Crystal; Space group; System; Functional; Remark; Result
reaction CH3OH* → CH3O* + H* on Ru(0001) precovered with 1.3 DMBD per nm²; -; 1.59 nm² cell, dmbd: 2,3-dimethylbutadiene; optB88-vdW//rev-vdW-DF2; the same calculation in rev-vdW-DF2 missed its lab check on clean surfaces' barriers; "activation energy from the adsorbed reactant 0.61 eV; reverse barrier height, Eb,rev, from products at infinite separation on the surface 1.11 eV"
amorphous In-Ga-Zn oxide (In:Ga:Zn = 1:3:2); -; "O atom (bonded to 1 In, 1 Ga and 1 Zn; 2.73 Å from the defect) at an O vacancy with one H 2.1 Å away (charge -1; as H on metal; the missing O was bonded to 1 In, 1 Ga and 1 Zn; the metals nearest to the vacant site are Zn at 1.5 Å, Ga at 1.6 Å, In at 2.4 Å, Ga at 3.1 Å and Zn at 3.3 Å)"; DFT-r2SCAN; "not checked against measurements; a learned potential made the glass; the structure isn't a minimum in HSE06; metals trap two of the electrons, and in HSE06 such forms are almost never as stable as charge +1; without the cell's charged background, about 0.2 eV higher per unit of positive charge; with the core hole its sign may differ"; "initial-state O 1s core-level binding energy shift relative to the O average in the defect-free film -0.07 eV; O 1s BE shift (initial state only, same atom, defective minus pristine) 0.01 eV"
regular Hf atom (as a self-trapping site) near the interface of amorphous HfO2 on amorphous InGaZn4O7; -; 0.6 Å into the amorphous HfO2 from interface 1, at a site bonded to 5 O, Fermi level at the VBM of amorphous InGaZn4O7; HISS; "one site in one model; not checked against measurements"; E_f(q = 0) relative to the neutral as-built site 0.00 eV
reaction Rh(acac)(cod)* → Rh(CH3C(O)CHC(CH2)O)(cod)* + H* on Rh(211); -; acac: acetylacetonate, cod: 1,5-cyclooctadiene; rev-vdW-DF2; this method missed its lab check; "activation energy from the adsorbed reactant 0.39 eV; saddle-point energy with respect to the gaseous reactant -3.12 eV"
elementary step *HN(CH3)2 → *N(CH3)2 + *H on the Ni/Si-terminated (010) facet of NiSi in the cell setting with b < a < c; -; -; r2SCAN+rVV10//rev-vdW-DF2; not checked against measurements; energy change of the surface reaction, each species adsorbed on its own -0.30 eV
MgAl2O4 in non-crystalline form; -; reaction Mg-O + HF → Mg-F + H-O of one molecule with one Mg-O bond, a single representative Mg–O bond, 2.09 Å, whose attacked Mg has 4 O nearest neighbours and whose leaving O has 2 Al and 2 Mg at angles of 84°, 102° and 129° to it, after the reaction step; r2SCAN+rVV10; "a learned potential made the glass; other bonds change too; the molecule falls apart with no barrier"; "q_Bader(attacked Mg) 1.70 e; atoms-in-molecules (AIM) net charge of the leaving oxygen -1.53 e; Bader charge on the F atom of the molecule -0.90 e; Bader charge q(H) of the transferred atom 0.62 e"
bare (001) surface of monoclinic ZrO2; -; "etch step *OH + *OH → *O + H2O(g) (H2O forming from OH and a neighbouring OH; once the site has reacted with 2 HBr), surface unit cell of 1.07 nm²"; RPBE//r2SCAN+rVV10; "not checked against measurements; the initial surface may have a lower form; the surface is metastable, as it has a lower form"; reaction energy including product desorption 0.50 eV
amorphous In-Ga-Zn oxide (In:Ga:Zn = 1:4:1); -; O atom (bonded to 1 In and 2 Ga at 1.83 to 2.13 Å), defect-free, quenched sample 5; LAK on r2SCAN geometries; "such values missed their lab check; a learned potential made the glass"; nuclear quadrupole coupling constant C_Q of ¹⁷O 6.04 MHz
Ge(100)-(2×1) with mixed SH/H termination, one SH and one H on every dimer, all SH on a common side of the row; -; etch step (*Ge)2(*GeH)Ge(SH) + HF(g) + H2O(g) → (*Ge)2GeF(SH) + *GeH2 + H2O(g) (HF breaking the Ge-Ge dimer bond, with H2O as the proton's relay), site Ge starting with bonds to S at 2.26 Å and to Ge at 2.45, 2.46, 2.50 Å, 1.28 nm² cell; r2SCAN+rVV10; -; "zero-point correction to the activation barrier from the adsorbed state -0.06 eV; zero-point vibrational energy correction to the TS energy, with separated reactants as the zero of energy 0.12 eV; ΔZPE of co-adsorption of both reactants, pre-reaction 0.17 eV; reaction ZPE change, ΔZPE_rxn (separated products minus separated reactants) 0.02 eV"
amorphous indium-zinc oxide (1:2 In:Zn); -; "O atom (bonded to 3 In and 1 Zn; 3.90 Å from the defect) at interstitial H (charge +1; as a hydroxyl; nearest metals Zn at 2.4 Å, Zn at 2.4 Å, Zn at 2.5 Å, Zn at 2.6 Å and In at 2.8 Å)"; LAK on r2SCAN geometries; "such values missed their lab check; a learned potential made the glass"; nuclear quadrupole coupling constant C_Q of ¹⁷O -1.72 MHz
Si; Fd-3m; interstitial He at the 30° Shockley partial, Burgers vector 1/6⟨112⟩, line along ⟨110⟩, glide plane (111), core structure: glide set, with its core atoms paired along the line, one defect per 15.4 Å of line; DFT-r2SCAN; -; "nearest-neighbour distance of He in the bulk, charge state 0 2.40 Å; Löwdin charge of He in the bulk, charge state 0 0.06 e; bulk defect relaxation volume (q = 0) 4.4 Å3"
beta-silicon nitride; P63/m; Ir_Si defect, charge -2, spin 1/2, about C1 symmetry, nucleus: N with 3 Si at 1.73 to 1.78 Å, 3.09 Å from the atom with the most spin; PBEsol on HSE06 geometries; the ground state is unsure; "¹⁴N isotropic hyperfine coupling constant 14.0 MHz; ¹⁴N anisotropic hyperfine constant b (A∥ = a + 2b) 2.27 MHz; CQ(¹⁴N) -1.96 MHz; Voronoi spin population of the atom 0.060 electrons"
hydroxylated (-111) surface of monoclinic HfO2 with 2.3 terminal OH/nm² and 2.3 bridging OH/nm²; -; "band of the Hf-O stretch of O bonded to Hf and Si (mixed with the bend of SiH bonded to Hf and two O; the lower in wavenumber of 2 such; one mode per cell) at the reacting site after the step O-H* + SiH3(NSi2H6) → O-SiH3* + disilazane, 1.3 nm² supercell"; DFT-PBEsol; "such values missed their lab check in r2SCAN+rVV10; the product may have lower forms; less sure, as it couples to atoms that were held"; harmonic wavenumber 433 1/cm
HZO; Pc; Cr_Hf defect, spin state with total moment 1 μB for defect charge +1 and 2 μB for defect charge 0; DD-r2SCAN; "the host also self-traps holes; such barriers missed their lab check, and real ones can be far lower"; hole capture barrier from Marcus theory (initial charge state 0) 0.00 eV
α-cristobalite SiO2(101) slab bearing 4.9 single silanols (≡Si-OH) per square nanometer of surface; -; "band of the Si-O stretch of OH bonded to Si (mixed with the motion of the slab's own bonds; the lower in wavenumber of 2 such; one mode per cell) at the reacting site before the step O-HfCl3* + H2O2 → O-HfCl2(OOH)* + HCl (earlier: HfCl4 binds at O-H and loses Cl as HCl), 1.6 nm² supercell"; rev-vdW-DF2; not checked against measurements; out-of-plane IR intensity per cell 21 km/mol
amorphous indium-gallium oxide (1:5 In:Ga); -; "O atom (bonded to 3 Ga; 2.62 Å from the defect) at interstitial H (charge +1; as a hydroxyl; nearest metals Ga at 2.5 Å, In at 2.6 Å, Ga at 2.6 Å, In at 2.6 Å and Ga at 2.7 Å)"; LAK on r2SCAN geometries; "such values missed their lab check; a learned potential made the glass"; nuclear quadrupole coupling constant C_Q of ¹⁷O 4.93 MHz
amorphous indium-gallium oxide (1:2 In:Ga); -; Ga atom (bonded to 4 O at 1.82 to 1.89 Å), quenched, defect-free, sample ID 4; r2SCAN with semicore states; "such values missed their lab check; a learned potential made the glass"; C_Q(⁷¹Ga) -14.5 MHz
C; Fd-3m; interstitial B, net spin 0 μB at charge -1 and 1 μB at charge -2, in a metastable form at charge -1; DD-r2SCAN; the same atoms are lower as another defect; "mass-weighted displacement ΔQ between charge states -1 and -2 0.74 amu^½ Å; max. atomic displacement, -1/-2 0.09 Å"
zinc-blende ZnS(110) with one H2S per outermost Zn, two thirds intact and one third as SH + H; -; "surface S atom (bonded to 2 H and Zn; donating an H bond to Cl, donating an H bond to S; level with the adsorbate-free surface's top heavy atom) beside reacted HCl (split into Cl (on Zn) and H (on S)), θ = 0.82 nm⁻²"; HSE06 ΔSCF on r2SCAN+rVV10 geometries; "its lab check passed, but had no case like this; the surface is metastable, as it has a lower form; other products may be lower"; "S 2p3/2 binding energy (referenced to the vacuum level of the adsorbate-free surface, calibrated to one measured line) 168.72 eV; EB(S 2p3/2) − EB(substrate S 2p3/2) 2.36 eV"
single layer of SnS-type PbSnSSe with Sn and S in the upper sublayer and Pb and Se in the lower sublayer; -; relaxed from a polar initial structure; r2SCAN+rVV10; "not checked against measurements; another form is lower than the polar one"; "armchair lattice parameter aac 4.421 Å; zigzag lattice constant 4.165 Å; thickness from atomic positions (z_max − z_min) 2.93 Å; polar displacement of the metal atoms along the armchair direction 0.323 Å; 2D polarization (in-plane) 243 pC/m; V(top vacuum) − V(bottom vacuum) -0.712 V"
vdW bilayer of Ga2Te3 with α-In2Se3-type layers stacked AcBbA BcCaB and their four-coordinate sides in contact; -; stacking notation starts at the bottom, capitals mark anions; DFT (LDA); "not checked against measurements; rough, as the gap is nearly or fully closed; a layer's own planes slip at some shifts, so it may keep its form only by symmetry"; "VBM energy with the top-side vacuum level set to zero -5.226 eV; conduction band edge Ec relative to the vacuum level on the upper side -5.228 eV"
t-Hf0.5Zr0.5O2 (space group P42/nmc) co-doped with 6.25% Gd and 3.12% Si on cation sites plus 1.56% compensating V_O per O site; -; σ = 0, single SQS configuration, Zr15Hf14Gd2SiO63; r2SCAN+rVV10; -; "density 8.105 g/cc; effective polar-mode frequency 236 1/cm"
WSi2; I4/mmm; P migration by the interstitial mechanism, on the way P takes a site of Si and pushes that atom out; PBEsol on rescaled r2SCAN geometries; "not checked against measurements; reaching this path from the most stable site may cost more"; "diffusion barrier along [001] without ZPE correction 1.08 eV; Em along [001] (incl. r2SCAN ZPE) 1.05 eV"
initially adsorbate-free Mo(110) slab with N added at an areal density of 7.2 nm⁻²; -; recoil ejection of N from the surface, 6.784 eV N recoil perpendicular to and away from the surface, outermost site, 3 N–Mo surface bonds, cell area 0.84 nm², 0 K, one run; r2SCAN molecular dynamics; -; "atomic-sphere magnetic moment of the N at t = 5.86 fs 0.00 Bohr magnetons; atomic-sphere magnetic moment of the N at t = 13.96 fs 1.14 Bohr magnetons; atomic-sphere magnetic moment of the N at t = 27.21 fs 1.65 Bohr magnetons; atomic-sphere magnetic moment of the N at t = 44.06 fs 1.82 Bohr magnetons; atomic-sphere magnetic moment of the N at t = 69.32 fs 1.90 Bohr magnetons"